Calculated properties

L10 CoPt in P4/mmm, +2.4% uniaxial strain along [110], other dimensions held by r²SCAN → average nearest-neighbour interatomic distance 2.656 Å, minimum first-shell distance around Co 2.656 Å, distance from cobalt to the furthest atom in its first coordination sphere 2.706 Å
Mg2Cd3Se3Te2 in R3m, uniaxial [0001] strain of -3.6%, laterally clamped by HSE → average nearest-neighbour interatomic distance 2.628 Å, minimum first-shell distance around Te 2.720 Å, distance from tellurium to the furthest atom in its first coordination sphere 2.789 Å
ScNi2B2 (scandium nickel boride) in C2/c, fixed YNi2B2 cell by r²SCAN → average nearest-neighbour interatomic distance 2.042 Å, average of the 18 shortest interatomic distances from the Sc site 2.976 Å
Zr-Au-Sn compound ZrAuSn2 in P4/mmm, fixed ZrAuGe2 cell by r²SCAN → average nearest-neighbour interatomic distance 2.882 Å, average of the 12 shortest interatomic distances from the Sn site 2.944 Å
Ti-Ni compound TiNi2 in Cmcm, uniaxial [010] strain of +2%, laterally clamped by r²SCAN → average nearest-neighbour interatomic distance 2.462 Å, minimum first-shell distance around Ni 2.462 Å, distance from nickel to the furthest atom in its first coordination sphere 2.813 Å
CsRb3Cl8 in Cm, on the lattice of CsRb3Br8 by GGA-PBEsol → average nearest-neighbour interatomic distance 2.763 Å, mean radius of the first coordination shell around the chlorine site 2.485 Å
AgY2Sc in P4/mmm, on the lattice of MgY2Sc by r²SCAN → average nearest-neighbour interatomic distance 3.282 Å, average of the 12 shortest interatomic distances from the Ag site 3.371 Å
Ir-In compound IrIn6 in P4/mmm, -3% equibiaxial strain in (001), other strain components zero by r²SCAN → average nearest-neighbour interatomic distance 2.844 Å, minimum first-shell distance around In 2.722 Å, distance from indium to the furthest atom in its first coordination sphere 3.296 Å
Mn-Bi compound Mn2Bi in P4/nmm by r²SCAN (remark: not the ground state; doubtful: two programs disagree under PBEsol) → average nearest-neighbour interatomic distance 2.904 Å, lattice parameter c 7.101 Å, average of the 9 shortest interatomic distances from the Bi site 2.948 Å
Ti-Nb-V compound TiNbV4 in F-43m, fixed TiNbCr4 cell by r²SCAN → average nearest-neighbour interatomic distance 2.564 Å, average of the 6 shortest interatomic distances from the V site 2.428 Å
Ti-Au-Ga compound TiAu2Ga in P6_3/mmc, fixed TiPt2Ga cell by r²SCAN → average nearest-neighbour interatomic distance 2.603 Å, average of the 11 shortest interatomic distances from the Au site 2.732 Å
YAgOS in R-3m, fixed YAgOSe cell by HSE → average nearest-neighbour interatomic distance 2.415 Å, average of the 10 shortest interatomic distances from the S site 2.982 Å
NaKInGaF6 in F-43m, +3% shear strain between [001] and [110] by HSE → average nearest-neighbour interatomic distance 2.142 Å, minimum first-shell distance around Ga 1.902 Å, distance from gallium to the furthest atom in its first coordination sphere 1.907 Å
Mo2TiS5Se in Cm, fixed Hf2TiS5Se cell by r2SCAN+rVV10 → average nearest-neighbour interatomic distance 2.419 Å, average of the 6 shortest interatomic distances from the Mo site 2.512 Å
yttrium oxybromide in P4/nmm, fixed LaOBr cell by r²SCAN → average nearest-neighbour interatomic distance 2.629 Å, average of the 4 shortest interatomic distances from the Y site 2.292 Å
AgZn2InSe4 (silver zinc indium selenide) in I-42m, fixed AgZn2InS4 cell by r²SCAN → average nearest-neighbour interatomic distance 2.390 Å, average of the 4 shortest interatomic distances from the Se site 2.426 Å